Computed values

Q: What does r2SCAN with HSE06 band edges give for a Cr interstitial (Cr(i)) in rutile TiO2 (space group P42/mnm, tetragonal) (remark: a lower state may be missing)?
A: The ZPL (e⁻ capture at q = +4) is 2.10 eV, the reorganisation energy λ for electron capture by a centre of charge +4 is 0.69 eV, the mean phonon energy ħω for electron capture at q = +4 is 79 meV, the lower bound to the Huang-Rhys S factor for electron capture at a centre in charge state +4 is 8.7, the classical barrier for nonradiative electron capture in the +4 charge state is 0.72 eV and the free-to-bound emission linewidth at 300 K (electron capture in charge state +4) is 0.58 eV.

Q: What does r2SCAN+rVV10 give for the etch step *ReCl2 + *Cl → ReCl3(g) (the Re is an adatom, and takes Cl from the terrace) on Re(0001) with 5.7 Cl/nm² on the terrace (in-plane supercell area: 1.05 nm2) (remark: the open-shell product is less sure)?
A: The zero-point correction to the reaction energy to the separated products is -0.04 eV.

Task: estimate the r2SCAN+rVV10 result for a vacuum-separated ZrO2 (211) slab containing 5 cation planes and constructed from the antipolar orthorhombic structure (space group Pbca) (clean surfaces, biaxial strain ε = +3%, indices of the 10.1 × 5.3 × 5.1 Å bulk cell) (remark: not checked against measurements).
Answer: in-plane normal stress of the equally strained bulk along the 7.54 Å lattice vector (positive in tension) 9.95 GPa, in-plane normal stress of the equally strained bulk transverse to the 7.54 Å lattice vector (positive in tension) 10.37 GPa, magnitude of the in-plane shear component of the bulk stress tensor at the same strain (x along the 7.54 Å cell vector) 0.91 GPa, surface stress f along the 7.54 Å cell axis (f > 0 for tension) -0.58 N/m, surface stress perpendicular to the 7.54 Å cell edge (tensile positive) -3.09 N/m and absolute shear surface stress along the 7.54 Å lattice vector 2.36 N/m

Task: estimate the r2SCAN molecular dynamics result for one impact of a neutral 15 eV Ar atom on clean Cu(111) surface (incident along the normal, on a line that passes 0.71 Å from Cu at the top and 1.90 Å from Cu at the top, slab at 0 K, at the moment of the greatest force on the projectile) (remark: one trajectory, not a mean).
Answer: force acting on the projectile 31.7 eV/Å, d(projectile–nearest Cu) 1.56 Å, projectile depth d below the host's uppermost atom (d < 0 above it) -1.25 Å and instantaneous projectile kinetic energy 4.09 eV

Q: What does ωB97M-V//ωB97X-D3(BJ) give for gas-phase dissociative attachment (e + Sn(SH)4 → SH⁻ + Sn(SH)3) (remark: not checked against measurements)?
A: The thermodynamic energy threshold E_thr at 0 K is 0.62 eV.

Task: estimate the transition-state theory on RPBE//r2SCAN+rVV10 result for the reaction SiCl2(g) + Cl* → SiCl3* (insertion in a surface bond) at a surface Ge atom next to Ge on Cl-terminated Si(001)-(2×1) (2.36 nm² simulation cell) (remark: not checked against measurements).
Answer: log10 of the reaction rate per free site in s⁻¹ from the gas at 1 Torr and 400 °C -5.4, log10 of the reaction rate per free site in s⁻¹ from the gas at 1 Torr and 600 °C -3.8, log10 of the reaction rate per free site in s⁻¹ from the gas at 1 Torr and 800 °C -2.7 and log10 of the reaction rate per free site in s⁻¹ from the gas at 1 Torr and 1000 °C -2.0

Task: estimate the r²SCAN result for the V_O-2H complex in a-InGaZnO with In:Ga:Zn = 5:1:6 (averaged across sites) (remark: a learned potential made the glass; not checked against measurements).
Answer: energy of reaction per H for incorporation of H from H2 gas into the vacancy, q = 0 before and 0 after filling, E_F at CBM (negative = exothermic) 0.19 eV and energy of reaction per H for incorporation of H from H2 gas into the vacancy, q = +2 before and 0 after filling, E_F at CBM (negative = exothermic) 0.52 eV

Task: estimate the rev-vdW-DF2 result for the reaction Ir(EtCp)(cod)* → Ir(EtCp)* + cod* on Ir(111) precovered with 7.4 O per nm² (1.61 nm² cell, cod: 1,5-cyclooctadiene) (remark: this method missed its lab check on clean surfaces' barriers; DFT didn't follow the whole path; it binds differently on the clean surface; the clean surface's value is doubtful).
Answer: transition-state destabilization relative to the clean surface, both energies referenced to the gas (positive = less stable) 0.20 eV

Task: estimate the harmonic transition-state theory on r2SCAN+rVV10//rev-vdW-DF2 result for cyclo[C(CH2CH3)CH2CH2CH2CH]* + * → cyclo[C(CH2CH3)CH2CH2CHCH]* + H* on IrAl(110) (Al/Ir-terminated) (remark: the same calculation in rev-vdW-DF2 missed its lab check on barriers).
Answer: 200 °C forward rate constant, log10(k/s⁻¹) 6.6, 300 °C forward rate constant, log10(k/s⁻¹) 7.8, 400 °C forward rate constant, log10(k/s⁻¹) 8.6, log10(k_rev/s⁻¹) at 300 °C, per site at unit coverages 4.3 and log10 of the reactive sticking probability at 300 °C 0.0

Q: What does ωB97M-V//ωB97X-D3(BJ) give for the gas-phase dissociation HiPr-amd → CH3CHNC(CH3)NHCH(CH3)2 + CH3 (parent molecule: N,N'-diisopropylacetamidine) (remark: not checked against measurements)?
A: The dissociation energy at 0 K is 3.18 eV.

Task: estimate the GGA-PBEsol result for rock-salt MgO with 1 Ca for Mg in 16 formula units (stress-free, space group Im-3m) (remark: not checked against measurements).
Answer: lowest non-acoustic phonon frequency at the gamma point (32-atom cell, LO-TO splitting omitted) 240 cm^-1 and highest long-wavelength optical phonon frequency (32-atom cell, no longitudinal-transverse splitting) 624 cm^-1

Q: What does GGA-PBEsol give for H interstitial at the 60° 1/2⟨110⟩ dislocation in cubic Al (space group Fm-3m, cubic) (dislocation with b = 1/2⟨110⟩ lying along ⟨110⟩ in the (111) slip plane, defect–image distance 8.5 Å along the line)?
A: The d_NN(H) in the bulk is 1.86 Å and the q_Löwdin(H), bulk is -0.10 e.